First-principles data

1. Pnma GdGaO3(100) on Fd-3m Si(110), fit 2: r²SCAN+rVV10 with HSE06 band edges (remark: 4f levels left out) valence band offset ΔE$_v$ (positive if lower in the substrate) -3.55 eV, conduction band offset ΔE$_c$ (positive if lower in the substrate) 1.16 eV
2. BN (100) [F$\bar{4}$3m] covered by SrO (100) [Fm$\bar{3}$m]: r²SCAN+rVV10 with HSE06 band edges valence band offset ΔE$_v$ (positive if lower in the substrate) -3.17 eV, conduction band offset ΔE$_c$ (positive if lower in the substrate) -4.19 eV
3. Hf$_3$NbN (#221): r2SCAN meta-GGA net magnetic moment μ 0.00 μB/atom
4. LaY$_2$BiTa$_2$O$_{12}$ (#15): r2SCAN meta-GGA elastic shear modulus 57 GPa, modulus of elasticity 150 GPa
5. Sm$_2$O$_2$Se (01$\bar{1}$1) [P$\bar{3}$m1] covered by NaCl (100) [Fm$\bar{3}$m], fit 2: r²SCAN+rVV10 with HSE06 band edges (remark: 4f levels left out) valence band offset ΔE$_v$ (positive if lower in the substrate) -3.02 eV, conduction band offset ΔE$_c$ (positive if lower in the substrate) 0.689 eV
6. Ba (110) on top of rock salt-type KBr (110): r²SCAN+rVV10 with HSE06 band edges Schottky barrier Φ$_n$ 0.588 eV
7. 4H SiC (0001)B covered by BP (111)A [F$\bar{4}$3m], fit 2: r²SCAN+rVV10 with HSE06 band edges valence band offset ΔE$_v$ (positive if lower in the substrate) 2.08 eV, conduction band offset ΔE$_c$ (positive if lower in the substrate) 0.885 eV
8. GaGeTe (0001) [R$\bar{3}$m] covered by TbHg (111) [Pm$\bar{3}$m]: r²SCAN+rVV10 shortest distance across the interface 2.96 angstrom, interface dipole barrier -1.87 eV
9. P63/mmc Ti2AlN(0001) on P63mc AlN(10-10): r²SCAN+rVV10 with HSE06 band edges (remark: this method failed a lab check: a barrier's change between two metals on one substrate) Schottky barrier Φ$_n$ 2.59 eV, Schottky barrier Φ$_p$ 3.05 eV
10. NaI (100) [Fm$\bar{3}$m] covered by Li$_3$Sb (100) [Fm$\bar{3}$m]: r²SCAN+rVV10 work of separation per unit area 0.508 J m-2, shortest distance across the interface 2.97 angstrom, interface dipole barrier 0.233 eV
11. MgBr$_2$ (0001) [P$\bar{3}$m1] covered by Al (111) [Fm$\bar{3}$m]: r²SCAN+rVV10 (remark: this method failed a lab check: work of separation) work of separation per unit area 0.230 J m-2
12. Os$_3$Hf on amorphous Al$_2$O$_3$: r2SCAN meta-GGA (remark: a learned potential made the glass; this method failed a lab check: effective work function on HfO₂) Φ$_m$,eff 4.01 eV